DFT results

lanthanum sulfide bromide (P21/c, #14)
functional: r2SCAN+rVV10
valence-band separation E_v1 − E_v2: 0.00 eV

bismuth arsenate (Pmn21, #31)
functional: DFT-r2SCAN
valence-band separation E_v1 − E_v2: 0.00 eV